Computed values

With r2SCAN+rVV10, we obtain for a Sc₂BiTe(011) slab [Pbcm] a work function φ of 3.60 eV.
Calculations on a MnCo₃(041) slab [Cmmm] with r2SCAN meta-GGA yield a work function φ of 4.80 eV.
With DFT (PBEsol), we obtain for an Y₂Au₆Cd(114) slab [I4/mmm] a work function φ of 4.07 eV.
Experimentally, WSi2 (I4/mmm) has a work function of 4.62 eV. Calculations on a tetragonal tungsten disilicide(110) slab [I4/mmm] with r2SCAN meta-GGA yield a work function φ of 4.22 eV.
Calculations on a MgAuZn₂(110) slab [F4̄3m] with r2SCAN meta-GGA yield a work function φ of 4.15 eV.
With r2SCAN meta-GGA, we obtain for a Sc₂HfB₆(101̄3) slab [P6/mmm] a work function φ of 3.91 eV.
Calculations on a TaWSi₄(001) slab [P4/nmm] with r2SCAN meta-GGA yield a work function φ of 4.28 eV.
Calculations on a LaBeSi(101̄1) slab [P6₃/mmc] with r2SCAN meta-GGA yield a work function φ of 2.95 eV.
Calculations on a VB₄(001) slab [Immm] with r2SCAN meta-GGA yield a work function φ of 4.07 eV.
With r2SCAN meta-GGA, we obtain for a Ba₂ZrNbO₆(111) slab [Fm3̄m] a work function φ of 3.23 eV.
With r2SCAN meta-GGA, we obtain for the (010) surface of Ta10Ga5GeC2 [Amm2] a work function φ of 4.77 eV.
With r2SCAN meta-GGA, we obtain for an ordered Mg₀.₂₅Cd₀.₇₅(221) slab [Pm3̄m] a work function φ of 4.00 eV.
With r2SCAN meta-GGA, we obtain for a Ti₃O(011̄2) slab [R3̄c] a work function φ of 3.79 eV.
With r2SCAN meta-GGA, we obtain for a Fe₃Ni(210) slab [Pm3̄n] a work function φ of 4.37 eV.
Calculations on a Zr₆Ti₂Re(0001) slab [R3̄] with r2SCAN meta-GGA yield a work function φ of 3.10 eV.
Calculations on the (110) surface of Tm4As3S3 [P4mm] with r2SCAN meta-GGA yield a work function φ of 3.37 eV.